First-principles data

At the HSE06 on r2SCAN geometries level, a Zn atom (bonded to 4 O; 3.39 Å from the defect) at an O vacancy (charge 0; the missing O was bonded to 1 In, 1 Ga and 1 Zn; nearest metals In at 1.4 Å, Ga at 1.4 Å, Zn at 2.6 Å, Zn at 3.4 Å and Zn at 3.5 Å) in low-density amorphous structure of InGaZnO$_4$ at 5.24 grams per cubic centimetre (remark: such values missed their lab check; a learned potential made the glass; the sign means little, as η is near 1) shows a ⁶⁷Zn quadrupolar coupling constant C_Q of -24.1 MHz. At the HSE06 on r2SCAN geometries level, a Zn atom (bonded to 5 O; to 4 O without the defect; 3.79 Å from the defect) at an O vacancy holding one H (charge -1; as H on metal; the missing O was bonded to 1 In and 3 Zn; nearest metals Ga at 1.5 Å, In at 1.8 Å, Zn at 2.5 Å, Zn at 2.6 Å and Zn at 3.3 Å) in amorphous In-Ga-Zn oxide (In:Ga:Zn = 1:1:4) (remark: such values missed their lab check; a learned potential made the glass; metals trap two of the electrons, and in HSE06 such forms are almost never as stable as charge +1) shows a ⁶⁷Zn quadrupolar coupling constant C_Q of 15.8 MHz.